- hexagonal PaPt3 (P6_3/mmc): DFT-r2SCAN bulk elastic modulus 219 GPa
- Tc3P (I-42m): DFT-r2SCAN bulk elastic modulus 273 GPa
- rhombohedral CeTh3O8 (R-3m): r2SCAN+rVV10 bulk elastic modulus 201 GPa
- orthorhombic ZrNbBe2 (Amm2): DFT-r2SCAN bulk elastic modulus 129 GPa
- orthorhombic indium titanate (Pnma): DFT-r2SCAN bulk elastic modulus 183 GPa
- triclinic Ni6O7 (P-1): r2SCAN+U bulk elastic modulus 177 GPa
- LiNbO3-type PbZnO3: DFT-r2SCAN bulk elastic modulus 149 GPa
- triclinic CaSnGeO5 (P-1): DFT-r2SCAN bulk elastic modulus 115 GPa
- InAl2N3 (Cmc21): r2SCAN+rVV10 bulk elastic modulus 189 GPa
- Sm2InGe2 (P4/mbm): r2SCAN+rVV10 bulk elastic modulus 74 GPa
- HfZr9In2 (P4/mmm): DFT-r2SCAN bulk elastic modulus 98 GPa
- cubic Mg3Ni2Ga (Fd-3m): DFT-r2SCAN bulk elastic modulus 87 GPa
- orthorhombic ordered ZnTe0.8Se0.2 (Imm2): r2SCAN+rVV10 bulk elastic modulus 55 GPa
- monoclinic NaCdSbS3 (C2/c): DFT-r2SCAN bulk elastic modulus 23 GPa
- cubic Co24Pt5 (I-43m): DFT-PBEsol bulk elastic modulus 245 GPa
- rutile zinc difluoride (P4_2/mnm): DFT-r2SCAN bulk elastic modulus 117 GPa; vs measured: bulk modulus = 105 GPa
- tetragonal Tl2MnSnSe4 (I-42m): r2SCAN+rVV10 bulk elastic modulus 32 GPa
- orthorhombic Zr3SiN (Cmcm): DFT-r2SCAN bulk elastic modulus 170 GPa
- Ba5In2Sb6 (Pbam): DFT-r2SCAN bulk elastic modulus 32 GPa
- AgHg2GaTe4 (I-42m): r2SCAN+rVV10 bulk elastic modulus 46 GPa
- cubic Sb5S8 (F-43m): r2SCAN+rVV10 bulk elastic modulus 36 GPa
- Ni3RuSi4 (Pm): DFT-r2SCAN bulk elastic modulus 196 GPa
- K2VS2F (P-3m1): DFT-r2SCAN bulk elastic modulus 50 GPa
- tetragonal Hf2SiAs3 (P-4m2): DFT-r2SCAN bulk elastic modulus 124 GPa